First-principles data

Q: What does r²SCAN give for InPt7B2 (space group C222)?
A: The interband imaginary permittivity ε″ at 3 eV is 14 and the interband imaginary permittivity ε″ at 5 eV is 8.0.

Task: estimate the r²SCAN result for Rh2SrSb2 (space group C2/m).
Answer: interband imaginary permittivity ε″ at 0.5 eV 21, interband imaginary permittivity ε″ at 0.75 eV 22, interband imaginary permittivity ε″ at 1 eV 16, interband imaginary permittivity ε″ at 1.25 eV 14, interband imaginary permittivity ε″ at 1.5 eV 18 and interband imaginary permittivity ε″ at 2 eV 15

Q: What does r²SCAN give for CuMnTi2 (space group P4/mmm)?
A: The interband imaginary permittivity ε″ at 3 eV is 14 and the interband imaginary permittivity ε″ at 5 eV is 9.0.

Task: estimate the r²SCAN result for MgY3La3S8 (space group R-3m).
Answer: interband imaginary permittivity ε″ at 3 eV 0.76 and interband imaginary permittivity ε″ at 5 eV 6.6

Q: What does r²SCAN+rVV10 give for In2Bi (space group Immm)?
A: The interband imaginary permittivity ε″ at 3 eV is 9.3 and the interband imaginary permittivity ε″ at 5 eV is 2.8.

Task: estimate the r²SCAN result for Rh2La3Si3 (space group Cmcm).
Answer: interband imaginary permittivity ε″ at 0.5 eV 37, interband imaginary permittivity ε″ at 0.75 eV 32, interband imaginary permittivity ε″ at 1 eV 26, interband imaginary permittivity ε″ at 1.25 eV 21, interband imaginary permittivity ε″ at 1.5 eV 20 and interband imaginary permittivity ε″ at 2 eV 18

Q: What does r²SCAN give for MoTiZr (space group Imma)?
A: The interband imaginary permittivity ε″ at 3 eV is 21 and the interband imaginary permittivity ε″ at 5 eV is 12.

Task: estimate the r²SCAN result for SnRhRu2Sc4 (space group R-3m).
Answer: interband imaginary permittivity ε″ at 0.5 eV 50, interband imaginary permittivity ε″ at 0.75 eV 82, interband imaginary permittivity ε″ at 1 eV 48, interband imaginary permittivity ε″ at 1.25 eV 27, interband imaginary permittivity ε″ at 1.5 eV 19 and interband imaginary permittivity ε″ at 2 eV 11

Q: What does r²SCAN give for Zn3Pt7 (space group C2/m)?
A: The interband imaginary permittivity ε″ at 0.5 eV is 89, the interband imaginary permittivity ε″ at 0.75 eV is 71, the interband imaginary permittivity ε″ at 1 eV is 59, the interband imaginary permittivity ε″ at 1.25 eV is 42, the interband imaginary permittivity ε″ at 1.5 eV is 34 and the interband imaginary permittivity ε″ at 2 eV is 27.

Q: What does r²SCAN give for CuIrZrHf (space group F-43m)?
A: The interband imaginary permittivity ε″ at 3 eV is 6.8 and the interband imaginary permittivity ε″ at 5 eV is 13.

Task: estimate the r²SCAN result for IrCo (space group R-3m).
Answer: interband imaginary permittivity ε″ at 0.5 eV 116, interband imaginary permittivity ε″ at 0.75 eV 95, interband imaginary permittivity ε″ at 1 eV 69, interband imaginary permittivity ε″ at 1.25 eV 52, interband imaginary permittivity ε″ at 1.5 eV 45 and interband imaginary permittivity ε″ at 2 eV 31

Q: What does r²SCAN give for GaHf2N (space group R-3m)?
A: The interband imaginary permittivity ε″ at 3 eV is 14 and the interband imaginary permittivity ε″ at 5 eV is 7.1.

Task: estimate the r²SCAN result for Zn4Au2Ni (space group I4/mmm).
Answer: interband imaginary permittivity ε″ at 0.5 eV 77, interband imaginary permittivity ε″ at 0.75 eV 29, interband imaginary permittivity ε″ at 1 eV 15, interband imaginary permittivity ε″ at 1.25 eV 12, interband imaginary permittivity ε″ at 1.5 eV 9.7 and interband imaginary permittivity ε″ at 2 eV 8.6

Task: estimate the r²SCAN result for La6RhIr2Pd (space group R3).
Answer: interband imaginary permittivity ε″ at 0.5 eV 50, interband imaginary permittivity ε″ at 0.75 eV 37, interband imaginary permittivity ε″ at 1 eV 33, interband imaginary permittivity ε″ at 1.25 eV 28, interband imaginary permittivity ε″ at 1.5 eV 22 and interband imaginary permittivity ε″ at 2 eV 13

Q: What does r²SCAN give for In2Y4CN (space group P-3m1)?
A: The interband imaginary permittivity ε″ at 0.5 eV is 43, the interband imaginary permittivity ε″ at 0.75 eV is 19, the interband imaginary permittivity ε″ at 1 eV is 20, the interband imaginary permittivity ε″ at 1.25 eV is 16, the interband imaginary permittivity ε″ at 1.5 eV is 13 and the interband imaginary permittivity ε″ at 2 eV is 10.

Q: What does r²SCAN give for Ga2Ag6Y (space group P4/mmm)?
A: The interband imaginary permittivity ε″ at 0.5 eV is 105, the interband imaginary permittivity ε″ at 0.75 eV is 65, the interband imaginary permittivity ε″ at 1 eV is 41, the interband imaginary permittivity ε″ at 1.25 eV is 23, the interband imaginary permittivity ε″ at 1.5 eV is 19 and the interband imaginary permittivity ε″ at 2 eV is 10.